Simulation summary

GeSi2N4 [Pm, no. 6], -2.4% biaxial strain in the (100) plane by PBE -> volume 11.1 Å³/atom
Sb2S3, freestanding sheet, on the lattice of Sb2Se3 by LDA -> electron effective mass 0.16 m_e
Sb10Te3 [R-3m, no. 166], +3% biaxial strain in the (0001) plane, other dimensions held by PBEsol -> density of states within about 0.4 eV of the Fermi level 0.195 states/eV per atom, energy relative to the unstrained cell 18.89 meV/atom, mean in-plane stress, positive in tension 3.147 GPa
Li3PS4 [I-42m, no. 121], -1% uniaxial strain along [110] by PET-OMat-S (machine-learned potential) -> lowest optical phonon at the zone centre (negative if imaginary) 99.20 cm⁻¹